ScCl₃ (space group R-3, #148), holes
functional: HSE06 + spin-orbit coupling
Seebeck coefficient at 900 K (doping 1e+18 per cm³): 777 μV/K
Seebeck coefficient at 900 K (doping 1e+19 per cm³): 579 μV/K
Seebeck coefficient at 900 K (doping 1e+20 per cm³): 382 μV/K
Seebeck coefficient at 900 K (doping 1e+21 per cm³): 198 μV/K

Ba₂BiSbS₅ (space group Cmc2₁, #36), mobile electrons
functional: HSE06 + spin-orbit coupling
Seebeck coefficient at 900 K (doping 1e+18 per cm³): 27 μV/K
Seebeck coefficient at 900 K (doping 1e+19 per cm³): -14 μV/K
Seebeck coefficient at 900 K (doping 1e+20 per cm³): -163 μV/K
Seebeck coefficient at 900 K (doping 1e+21 per cm³): -76 μV/K

Zn2SeS (space group P3m1), electrons
functional: r2SCAN + spin-orbit coupling
Seebeck coefficient at 900 K (doping 1e+18 per cm³): -417 μV/K
Seebeck coefficient at 900 K (doping 1e+19 per cm³): -226 μV/K
Seebeck coefficient at 900 K (doping 1e+20 per cm³): -81 μV/K

Mg₂Ti₃O₈ (space group P6₃mc, #186), mobile electrons
functional: r2SCAN + spin-orbit coupling
Seebeck coefficient at 900 K (doping 1e+18 per cm³): -841 μV/K
Seebeck coefficient at 900 K (doping 1e+19 per cm³): -643 μV/K
Seebeck coefficient at 900 K (doping 1e+20 per cm³): -444 μV/K
Seebeck coefficient at 900 K (doping 1e+21 per cm³): -246 μV/K

BaAg₂SiTe₃S (space group Cm, #8), holes
functional: r2SCAN + spin-orbit coupling
remark: The undoped crystal's own electrons and holes change the coefficient by 10 μV/K or more up to 10¹⁸ per cm³ at 900 K, and the second set's often at heavier doping and lower temperature too. Those values hang on the gap, and on giving electrons and holes the same relaxation time. r2SCAN usually makes a gap too narrow. HSE06 gives these bands a gap of 1.28 eV
Seebeck coefficient at 900 K (doping 1e+18 per cm³): 491 μV/K
Seebeck coefficient at 900 K (doping 1e+19 per cm³): 352 μV/K
Seebeck coefficient at 900 K (doping 1e+20 per cm³): 179 μV/K
Seebeck coefficient at 900 K (doping 1e+21 per cm³): 87 μV/K

orthorhombic SiSe₂, holes
functional: HSE06 + spin-orbit coupling
Seebeck coefficient at 900 K (doping 1e+18 per cm³): 736 μV/K
Seebeck coefficient at 900 K (doping 1e+19 per cm³): 537 μV/K
Seebeck coefficient at 900 K (doping 1e+20 per cm³): 340 μV/K
Seebeck coefficient at 900 K (doping 1e+21 per cm³): 148 μV/K

CuHg₂InS₄ (space group Pmn2₁, #31), holes
functional: r2SCAN + spin-orbit coupling
remark: The undoped crystal's own electrons and holes change the coefficient by 10 μV/K or more up to 10¹⁹ per cm³ at 300 K, up to 10²⁰ at 600 K and up to 10²⁰ at 900 K, and the second set's often at heavier doping and lower temperature too. Those values, of which some even have their sign reversed, hang on the gap, and on giving electrons and holes the same relaxation time. r2SCAN usually makes a gap too narrow. HSE06 gives these bands a gap of 0.73 eV
Seebeck coefficient at 900 K (doping 1e+18 per cm³): -80 μV/K
Seebeck coefficient at 900 K (doping 1e+19 per cm³): -66 μV/K
Seebeck coefficient at 900 K (doping 1e+20 per cm³): 115 μV/K
Seebeck coefficient at 900 K (doping 1e+21 per cm³): 151 μV/K

ZnMoO₄ (space group C2/c, #15), mobile electrons
functional: HSE06 + spin-orbit coupling
Seebeck coefficient at 900 K (doping 1e+18 per cm³): -776 μV/K
Seebeck coefficient at 900 K (doping 1e+19 per cm³): -578 μV/K
Seebeck coefficient at 900 K (doping 1e+20 per cm³): -380 μV/K
Seebeck coefficient at 900 K (doping 1e+21 per cm³): -186 μV/K

Li5NbO5 (space group C2/c), holes
functional: HSE06 + spin-orbit coupling
Seebeck coefficient at 900 K (doping 1e+18 per cm³): 860 μV/K
Seebeck coefficient at 900 K (doping 1e+19 per cm³): 662 μV/K
Seebeck coefficient at 900 K (doping 1e+20 per cm³): 463 μV/K
Seebeck coefficient at 900 K (doping 1e+21 per cm³): 265 μV/K

WTe₂ (space group R3m, #160), mobile electrons
functional: HSE06 + spin-orbit coupling
Seebeck coefficient at 900 K (doping 1e+18 per cm³): -560 μV/K
Seebeck coefficient at 900 K (doping 1e+19 per cm³): -500 μV/K
Seebeck coefficient at 900 K (doping 1e+20 per cm³): -309 μV/K
Seebeck coefficient at 900 K (doping 1e+21 per cm³): -137 μV/K

PdSe₂O₅ (space group C2/c, #15), holes
functional: HSE06 + spin-orbit coupling
Seebeck coefficient at 900 K (doping 1e+18 per cm³): 780 μV/K
Seebeck coefficient at 900 K (doping 1e+19 per cm³): 581 μV/K
Seebeck coefficient at 900 K (doping 1e+20 per cm³): 382 μV/K
Seebeck coefficient at 900 K (doping 1e+21 per cm³): 178 μV/K

α-Bi₂Mo₃O₁₂, mobile electrons
functional: HSE06
Seebeck coefficient at 900 K (doping 1e+18 per cm³): -751 μV/K
Seebeck coefficient at 900 K (doping 1e+19 per cm³): -553 μV/K
Seebeck coefficient at 900 K (doping 1e+20 per cm³): -354 μV/K
Seebeck coefficient at 900 K (doping 1e+21 per cm³): -158 μV/K

AgCu₂TaSe₄ (space group P-42m, #111), mobile electrons
functional: r2SCAN + spin-orbit coupling
Seebeck coefficient at 900 K (doping 1e+18 per cm³): -725 μV/K
Seebeck coefficient at 900 K (doping 1e+19 per cm³): -527 μV/K
Seebeck coefficient at 900 K (doping 1e+20 per cm³): -332 μV/K
Seebeck coefficient at 900 K (doping 1e+21 per cm³): -148 μV/K

Cu₂ZnSiSe₂S₂ (space group C2, #5), mobile electrons
functional: HSE06 + spin-orbit coupling
Seebeck coefficient at 900 K (doping 1e+18 per cm³): -455 μV/K
Seebeck coefficient at 900 K (doping 1e+19 per cm³): -266 μV/K
Seebeck coefficient at 900 K (doping 1e+20 per cm³): -142 μV/K

BaC₂S₂O₆F₆ (space group C2/c, #15), mobile electrons
functional: HSE06 + spin-orbit coupling
Seebeck coefficient at 900 K (doping 1e+18 per cm³): -758 μV/K
Seebeck coefficient at 900 K (doping 1e+19 per cm³): -559 μV/K
Seebeck coefficient at 900 K (doping 1e+20 per cm³): -361 μV/K
Seebeck coefficient at 900 K (doping 1e+21 per cm³): -162 μV/K

Sr3SiO (space group Imma), electrons
functional: HSE06 + spin-orbit coupling
Seebeck coefficient at 900 K (doping 1e+18 per cm³): -192 μV/K
Seebeck coefficient at 900 K (doping 1e+19 per cm³): -326 μV/K
Seebeck coefficient at 900 K (doping 1e+20 per cm³): -160 μV/K